Computed values

GLLB-SC run on Sr2TaNbF14 (Pm, monoclinic), (001) in-plane biaxial strain of +1.5% finished: calculated band gap = 8.34 eV
r²SCAN+SOC run on Mg3Y (I4/mmm) finished: calculated band gap = 0.00 eV
HSEsol run on Ir4PdAuZn6 (I4/mmm, tetragonal), +2% [001] uniaxial strain finished: calculated band gap = 0.00 eV
DFT-LDA run on Hf2SSe2Te (P3m1, trigonal) finished: volume = 24.1 Å³ per atom
r²SCAN+D3(BJ) run on PdTa2S4Se2 (C2/m, monoclinic) finished: density of states within about 0.2 eV of the Fermi level = 0.158 states/eV per atom
DFT (PBEsol) run on Mn2C (Pnnm, orthorhombic) finished: density of states within about 0.2 eV of the Fermi level = 1.230 states/eV per atom, spin polarisation near the Fermi level = 40.86 %, largest spin moment on one atom = 1.375 μB
HSE06 hybrid DFT run on MgScNO (P4/mmm) finished: volume = 10.6 Å³ per atom
TPSS run on Mg3TiPd4 (P4/mmm, tetragonal) (remark: doubtful) finished: density of states within about 0.2 eV of the Fermi level = 0.592 states/eV per atom
HSE06 hybrid DFT run on CuNiSi4 (R-3m, rhombohedral) finished: calculated band gap = 0.00 eV
MACE-MPA-0 (machine-learned potential) run on Y6Pd2LiZn3 (I4mm, tetragonal) (remark: without LO-TO splitting) finished: top optical phonon = 292 cm⁻¹
SCAN+rVV10 run on Zr4S3Se2Te3 (P3m1) finished: volume = 26.5 Å³ per atom
TM run on NiCuTe (F-43m, cubic), 20 GPa finished: density of states within about 0.2 eV of the Fermi level = 0.406 states/eV per atom, mean Fermi velocity = 7.407 10⁵ m/s
DFT (PBEsol) run on VPt4 (I4/m, tetragonal) finished: calculated band gap = 0.00 eV
r2SCAN meta-GGA run on VTaNb (I4mm, tetragonal) finished: density of states within about 0.2 eV of the Fermi level = 1.494 states/eV per atom, mean Fermi velocity = 4.031 10⁵ m/s, Drude plasma energy (mean over directions) = 7.037 eV, Drude plasma energy (in the basal plane) = 7.502 eV, Drude plasma energy (along c) = 5.999 eV, resistivity times mean free path, ρλ (mean over directions) = 4.885 10⁻¹⁶ Ω m²
r2SCAN meta-GGA run on CdSiF6 (R-3, rhombohedral) finished: energy of formation = -3.09 eV per atom
HSE06 hybrid DFT run on Zr4GaZnC2 (P-6m2, hexagonal) finished: volume = 17.1 Å³ per atom